| crystal | space group | theory | remark | enthalpy of formation [eV atom⁻¹] |
|---|---|---|---|---|
| ordered Zr₀.₅Hf₀.₅O₂ | P-4m2 | LAK | doubtful: it includes the strain energy of another functional's geometry | -3.84 |